Computed values

Mg3Y3IrZn2 in P31m, Zn_{Y}[0] defect, supercell of 27 atoms / DFT (r2SCAN) / density of states within about 0.4 eV of the Fermi level 0.775 states/eV per atom
HfMoNi6 in P-6m2, Co_{Ni} defect (site 1 of 2), 1 out of 18 / DFT-PBEsol / density of states within about 0.4 eV of the Fermi level 0.745 states/eV per atom
Zr3Ti3CoSe2 in P31m / DFT (r2SCAN) / density of states within about 0.4 eV of the Fermi level 0.748 states/eV per atom
Sc4AsP2Se in P4/mmm / HSEsol / density of states within about 0.4 eV of the Fermi level 0.178 states/eV per atom / shear modulus (Hill average) 72.56 GPa / Young's modulus (Hill average) 177.0 GPa / energy of mixing from Sc4As3Se and Sc4P3Se in the Pm-3m structure 6.093 meV/atom / Poisson's ratio (Hill average) 0.220 / longitudinal speed of sound in a polycrystal 6.817 km/s
ordered PtSe1.6Te0.4 in P3m1, P_{Se} defect (site 2 of 8), 1 out of 32 / OFR2 / density of states within about 0.4 eV of the Fermi level 0.296 states/eV per atom
IrCo6Pt in P-6m2, V_{Co}[0] defect (site 1 of 2), supercell of 24 atoms / HSEsol / density of states within about 0.4 eV of the Fermi level 0.349 states/eV per atom / spin polarisation near the Fermi level -41.63 % / largest spin moment on one atom 2.240 μB
Ti4NiC2 in Cmcm, Mn_{Ni} defect, 1 out of 6 / DFT (LDA) / density of states within about 0.4 eV of the Fermi level 0.620 states/eV per atom
Mn3Ge in P63/mmc, Ag substituting for Ge, 16.7% Ag / HISS / density of states within about 0.4 eV of the Fermi level 0.400 states/eV per atom / spin polarisation near the Fermi level -37.97 % / net spin moment of the cell 64.73 μB / largest spin moment on one atom 3.709 μB